Simulation summary

magnesium hafnate (MgHfO3) (R3c) | SOGGA11-X | calculated electronic band gap: 9.19 eV
InGaAl2N4 (Amm2), -0.5% biaxial strain parallel to (001) | vdW-DF3-opt2 | calculated electronic band gap: 1.63 eV
SnGeSeTe (P21/m), +2% [010] uniaxial strain | DD-PBE0 (remark: doubtful: the step to a band edge, which was taken from another method's bands, may not hold here) | calculated electronic band gap: 0.63 eV
CdGa2GeO6 (P-3m1), at the lattice parameters of CdGa2SnO6 | TASK | calculated electronic band gap: 0.00 eV